First-principles data

With harmonic transition-state theory on optB88-vdW//rev-vdW-DF2, we obtain for the H-transfer step from adsorbed CH$_{3}$N(C)CH$_{2}$CN(CH$_{3}$)CH$_{3}$ to the Ni(111) surface, CH$_{3}$N(C)CH$_{2}$CN(CH$_{3}$)CH$_{3}$* → CH$_{3}$N(C)CH$_{2}$CN(CH$_{2}$)CH$_{3}$* + H* (remark: the same calculation in rev-vdW-DF2 missed its lab check on barriers) a log10 k$_{f}$(200 °C) in s⁻¹ of 5.2, a log10 k$_{f}$(300 °C) in s⁻¹ of 6.6, a log10 k$_{f}$(400 °C) in s⁻¹ of 7.7 and a 300 °C reverse rate constant per site at unit coverages, log10(k/s⁻¹) of 5.5. Calculations on Al on C's site in C (Fd-3m) (charge 0, spin 1/2, about C3v symmetry, nucleus: C with 4 C at 1.52 to 1.56 Å, 4.17 Å from the atom with the most spin, mean of 3 alike) with HSE06 yield a ¹³C hyperfine A-tensor eigenvalue closest to zero of -1.02 MHz, a ¹³C hyperfine tensor eigenvalue with the second-largest absolute value of -1.17 MHz, a largest-magnitude principal value of the ¹³C hyperfine tensor of 4.90 MHz and a core-polarization contribution to the ¹³C isotropic hyperfine coupling constant of -1.98 MHz. Calculations on an In atom (bonded to 5 O; 3.39 Å from the defect) at an O vacancy holding two H (charge +2; as one H on metal and a hydroxyl; the missing O was bonded to 2 Ga and 2 Zn; nearest metals Ga at 1.8 Å, Ga at 1.9 Å, Zn at 2.6 Å, Zn at 3.4 Å and Zn at 3.6 Å) in low-density amorphous InGaZnO$_{4}$ (5.24 g/cm³) with r2SCAN (remark: not checked against measurements; a learned potential made the glass; includes a lasting rearrangement of the glass; without the cell's charged background, about 0.2 eV higher per unit of positive charge; with the core hole its sign may differ) yield an initial-state contribution to the In 1s binding energy shift from the average over In atoms in the defect-free film of 0.00 eV and an initial-state ΔBE(In 1s) vs. the same atom without the defect of 0.21 eV. Calculations on a single neon atom on a perfect, unsupported monolayer of hexagonal BN (at the transition state for permeation) with HSE06-D3(BJ) on r2SCAN+rVV10 geometries (remark: bonds of the sheet break open) yield a calculated gap between the highest occupied and lowest unoccupied states at Γ for a sheet supercell of 72 atoms of 2.98 eV. With rev-vdW-DF2 with spin-orbit coupling, we obtain for a bilayer of MoSSe (S-Mo-Se from the bottom) on MoSSe (Se-Mo-S from the bottom) midway between AbA BcB and AbA CaC stacking (anions in capital letters, lowest plane first, gate-doped equally from both sides, carrier distribution at 300 K, atoms not allowed to move) (remark: not checked against measurements) an electronic free energy vs. AbA BcB stacking at 3×10¹³ e⁻/cm² of 17.70 meV per unit cell. Calculations on the first transition state in the aqueous cleavage of the Si-N bond of Si(NH2)2(OH)-NHSiH3 (a cluster model of silicon nitride) by two HF (3 further explicit waters, etchant at 1 mol/L, its parts already together, associative path; at this point: Si-F forms) with B3LYP-D4/C-PCM yield a d(Si–N) for the bond to the leaving group of 1.700 angstrom, an unsigned wavenumber of the imaginary mode of 128 cm⁻¹, a d(Si–F) of the forming bond of 2.346 angstrom and an angle between the forming bond and the leaving-group bond of 79 °. Calculations on Al-site Mo at the [1$\bar{1}$0] symmetric tilt Σ3 (112) grain boundary in CsCl-type RhAl (Al-site substitution at the site of greatest compression, GB area per solute 0.87 nm²) with r2SCAN (remark: not checked against measurements) yield a bulk-to-segregation-site energy difference for the solute, substitutional in bulk RhAl as reference (negative = exothermic segregation) of -0.28 eV. Calculations on the etch step *W + *Br → WBr(g) (the W is an adatom, and takes Br from the terrace) on W(110) with 0.9 Br/nm² on the terrace (simulation cell with a 1.13 nm² cross-section parallel to the surface) with r2SCAN+rVV10 (remark: not checked against measurements; a higher saddle may lie on the way; the open-shell product is less sure) yield an E$_{a}$,overall (largest rise from any state to a later one, incl. desorption) of 7.32 eV. Calculations on the gas-phase reaction Y(iPr-amd)3 → Y(iPr-amd)2 + iPr-amd (iPr-amd: N,N'-diisopropylacetamidinato) with a collision-limit estimate on r2SCAN-D4//PBE0-D3(BJ) (remark: not checked against measurements; the functionals disagree widely) yield a log10 k$_{∞}$ (s⁻¹), upper bound, 200 °C of -29.8, a log10 k$_{∞}$ (s⁻¹), upper bound, 300 °C of -20.7 and a log10 k$_{∞}$ (s⁻¹), upper bound, 400 °C of -14.4. Calculations on H2 adsorbed on a full inhibitor layer of (diethylamino)trimethylsilane (bound by SiMe3(NEt2) + H* → SiC3H9* + C4H11N; 0.7 per nm²) on methylated amorphous SiO$_{2}$ with 2.8 Si-CH$_{3}$/nm² and 1.4 OH/nm² (model of SiOCH) (cell footprint 1.45 nm²) with transition-state theory on HSE06-D3(BJ)//r2SCAN+rVV10 (remark: r2SCAN+rVV10 missed its lab check on layers' densities and losses; one patch of a glass that a learned potential made; the slab may have a lower form) yield an Arrhenius activation energy for molecular desorption (250 °C) of 0.00 eV, a log10(k$_{des}$/s⁻¹) for molecular desorption at 150 °C of 12.7, a log10(k$_{des}$/s⁻¹) for molecular desorption at 250 °C of 12.7, a log10(k$_{des}$/s⁻¹) for molecular desorption at 350 °C of 12.7 and a log10(k$_{des}$/s⁻¹) for molecular desorption at 450 °C of 12.7. With PBEsol (partly with r2SCAN force constants) + T-matrix and Boltzmann transport, we obtain for an O-for-Ge substitution in zinc blende GeSi (ordered structure, neutral defect, O relaxed off-site, resembling an interstitial–vacancy pair) (remark: the same calculation in r2SCAN missed its lab check; from a small supercell, whose images affect the defect strongly; the real, disordered material conducts heat much less well; sensitive to a small gap between the defect's levels) a defect concentration for a 10% reduction in lattice thermal conductivity at 300 K of 1.6e+18 cm⁻³ and a defect concentration for a 50% reduction in lattice thermal conductivity at 300 K of 2.6e+19 cm⁻³. Calculations on polar o-Hf$_{0.5}$Zr$_{0.5}$O$_{2}$ with 3.12% of the cations replaced by Ca and 1.56% of the O sites left vacant as compensation (ε$_{biax}$ = -3%, (111) film, one Zr$_{16}$Hf$_{15}$CaO$_{63}$ SQS, monodomain, axes: 1 long, 3 along P (P = 0 in fluorite)) with r2SCAN (remark: not checked against measurements) yield an effective thin-film piezoelectric coefficient d$_{33}$,f (substrate-clamped, along the surface normal) of -6.04 pm/V. With r2SCAN with semicore states, we obtain for a Zn atom (bonded to 4 O at 1.94 to 2.02 Å) in amorphous In-Ga-Zn oxide (In:Ga:Zn = 3:1:2) (defect-free, quenched sample 5) (remark: such values missed their lab check; a learned potential made the glass) a ⁶⁷Zn quadrupolar coupling constant C_Q of 25.2 MHz. With RPBE, we obtain for S substituting for Cu at the coincidence interface of Al-terminated θ-CuAl2(001) with O-terminated α-quartz SiO2(0001) (one solute atom per 1.08 nm², with SiO$_{2}$ strained 3.5% and -0.4% to fit a 3:5 surface-cell match at 15° rotation) (remark: not checked against measurements; an idealized interface, with no sites tried inside the SiO2; the partner has distorted; the solute relaxes over 1 Å off that site) a solute segregation energy to the energetically preferred site from a substitutional site in bulk CuAl$_{2}$ (negative if bound) of -2.11 eV. Calculations on SnO2 (P42/mnm) with W on 6.25% of the Sn sites (1.7×10²¹ cm⁻³) (periodic array of neutral dopants, at the undoped r2SCAN lattice, no spin-orbit coupling) with r2SCAN (remark: not checked against measurements; dopant states pin the Fermi level, so the carrier count is an estimate) yield a calculated mean energy of the majority-spin W d level in the gap (above the valence band edge) of 1.81 eV, a calculated bottom of the majority-spin W d level in the gap (above the valence band edge) of 1.67 eV, a calculated top of the majority-spin W d level in the gap (above the valence band edge) of 1.88 eV, a filling of the majority-spin W d level in the gap of 100 % and a share on W of the majority-spin W d level in the gap of 72 %. Calculations on the homogeneous gas-phase protolytic reaction between WOCl$_{4}$ and N$_{2}$H$_{4}$ producing WO(NH$_{2}$NH)Cl$_{3}$ and HCl with transition-state theory with Eckart tunneling on CCSD(T)//ωB97X-D3(BJ) (remark: the same calculation in ωB97M-V missed its lab check on rates; overstated, as the saddle lies below the reactants; its basis overbinds saddles with such heavy atoms, so the barrier is probably too low) yield a log10(k$_{∞}$/cm³ molecule⁻¹ s⁻¹) at 100 °C of -12.2, a log10(k$_{∞}$/cm³ molecule⁻¹ s⁻¹) at 200 °C of -12.8, a log10(k$_{∞}$/cm³ molecule⁻¹ s⁻¹) at 300 °C of -13.1 and a log10(k$_{∞}$/cm³ molecule⁻¹ s⁻¹) at 400 °C of -13.2. With optB88-vdW//rev-vdW-DF2, we obtain for the H-transfer step from adsorbed CH$_{3}$C(C)CHC(CH$_{2}$)CH$_{2}$ to the Ru(10$\bar{1}$5) surface, CH$_{3}$C(C)CHC(CH$_{2}$)CH$_{2}$* → CH$_{3}$C(C)CC(CH$_{2}$)CH$_{2}$* + H* (remark: not checked against measurements) an energy of reaction with all species adsorbed separately of 0.18 eV. Calculations on an isolated B⁰–O⁰ atom pair (most stable electronic state found, E = 0 for the dissociated atoms) with scalar-relativistic MP2 (remark: not checked against measurements) yield an interatomic potential at 0.05 Å of 8368.0 eV, an interatomic potential at 0.07 Å of 5372.3 eV, an interatomic potential at 0.1 Å of 3243.1 eV, an interatomic potential at 0.125 Å of 2299.1 eV, an interatomic potential at 0.15 Å of 1695.5 eV and an interatomic potential at 0.2 Å of 994.7 eV. Calculations on heavily B-doped 4H-SiC (P6_3mc) with 2.08% substitution on the Si sublattice (1.0×10²¹ cm⁻³) (neutral dopant in a periodic supercell, hexagonal site with 4 C neighbors, undoped r2SCAN lattice parameters, 3m site symmetry, without SOC) with r2SCAN (remark: the same calculation in HSE06 missed its lab check; another form is close in energy, and other methods may prefer it) yield a m*$_{opt}$ (holes) of 1.09 m0 and an unscreened Drude plasma energy of 1.13 eV. With optB88-vdW//rev-vdW-DF2, we obtain for the reaction NH* + O* → OH* + N* on Si-terminated IrSi(011) (axes b < a < c) (remark: not checked against measurements) an energy of reaction with all species adsorbed separately of -0.42 eV. Calculations on a surface Hf atom (bonded to 6 O, and to Cl of the adsorbate; 1.6 Å below the adsorbate-free surface's top heavy atom) beside intact adsorbed SiMe3Cl on monoclinic HfO$_{2}$($\bar{1}$11) hydroxylated to 2.3 bridged and 2.3 terminal OH groups/nm² (areal coverage of 0.76 per square nanometer) with r2SCAN ΔSCF on r2SCAN+rVV10 geometries (remark: its lab check passed, but had no case like this; its calibration, in a metal, may not carry over; at best metastable, as a reacted form is lower; less sure for a transition metal in a compound) yield an E$_{B}$(Hf 4f7/2) (adsorbate-free surface E$_{vac}$ = 0, calibrated to one experimental line) of 21.62 eV. With RPBE on r2SCAN geometries, we obtain for a Fe-for-Al substitution in Ni-Al compound NiAl (Pm$\bar{3}$m, No. 221) (remark: not checked against measurements) a Fe impurity formation energy, referenced to bulk Fe and bulk Al of 1.35 eV. Calculations on a Zr atom (bonded to 3 N and 5 C) of intact adsorbed ZrCp(NMe2)3 on bare Mo(110) surface (areal coverage of 0.89 per square nanometer) with r2SCAN ΔSCF on r2SCAN+rVV10 geometries (remark: not checked against measurements; less sure for a transition metal in a compound) yield a core-level Zr 3d5/2 binding-energy shift (relative to Zr bonded to 3 N and 5 C in gaseous ZrCp(NMe2)3, after adding the adsorbate-free surface's work function) of -0.50 eV, an initial-state part of the Zr 3d5/2 shift (relative to Zr bonded to 3 N and 5 C in gaseous ZrCp(NMe2)3, after adding the adsorbate-free surface's work function) of 2.23 eV and a final-state (screening) part of the Zr 3d5/2 shift (relative to Zr bonded to 3 N and 5 C in gaseous ZrCp(NMe2)3, after adding the adsorbate-free surface's work function) of -2.73 eV. Calculations on the reaction TiI4* + SiI3* → TiI3* + SiI4* on Si-terminated C54-TiSi2(111) with harmonic transition-state theory on optB88-vdW//rev-vdW-DF2 (remark: the same calculation in rev-vdW-DF2 missed its lab check on barriers; close to its periodic image, so may depend on the cell's size) yield a log10 of the forward rate coefficient in s⁻¹ per surface site at 200 °C, for unit coverages of the reactants of 4.9, a log10 of the forward rate coefficient in s⁻¹ per surface site at 300 °C, for unit coverages of the reactants of 6.2, a log10 of the forward rate coefficient in s⁻¹ per surface site at 400 °C, for unit coverages of the reactants of 7.2 and a 300 °C reverse rate constant per site at unit coverages, log10(k/s⁻¹) of 11.7.